First-principles data

Formula	Space group	System	Functional	Remark	Result
Sr5Nb4O15	P-3c1	-	r²SCAN	-	r2SCAN high-frequency relative permittivity 4.49
monoclinic NbO(PO4) (niobyl phosphate)	Cc	-	DD-r2SCANH with spin-orbit coupling	-	lowest direct band-to-band transition energy minus band gap in DD-r2SCANH 0.12 eV
YIr2O6	P-31m	(0001) surface	r²SCAN	may be polar	surface formation energy 1.12 J/m²
Ca2AuN	Cmcm	-	G0W0 from r2SCAN	-	G0W0 electron lifetime at 2 eV 6.0 fs; G0W0 electron inelastic scattering length at 2 eV 2.0 nm; G0W0 electron inelastic scattering length at 5 eV 0.8 nm; hot-hole lifetime at 2 eV (G0W0) 2.3 fs; hole λ_inel (2 eV, G₀W₀) 0.58 nm
Mg2Zn3SeS4	I-4m2	-	HSE	-	formation enthalpy -1.16 eV per atom
Ag2BeSnTe4	I-42m	-	HSE	-	calculated direct band gap 0.31 eV; calculated SOC-corrected band gap 0.06 eV
orthorhombic Ni3Si2Y	Imma	-	r²SCAN	-	width of the hyperbolic energy window 0.00 eV; C* 3; CIELAB L* 71; color coordinate a* 0.00; b* value 3; minimum ħω_p over polarizations 2.98 eV
trigonal MnO6PtTe	P-31c	gap: HSE06, wavelength: 589, thickness: 200	r2SCAN+U with independent particles and HSE06's gap, where absorption reaches 1 per μm	by direct transitions alone, 0.05 eV above the indirect gap	threshold energy hν for an absorption coefficient of 1 per micron 3.53 eV